Computed values

- W in place of an interfacial Sc atom in the Al$_{3}$Sc(111)/Ti(0001) coincidence cell, Sc-site substitution 3.6 Å from the interfacial plane, one impurity atom per 0.87 nm², supercell of 1:4 surface unit cells, 0° in-plane rotation, -1.6% and -1.6% strain applied to Ti: r2SCAN (remark: not checked against measurements; an idealized interface, with no sites tried inside the Ti) ΔE$_{seg}$ from a substitutional site in bulk Al$_{3}$Sc (negative = attractive) -0.32 eV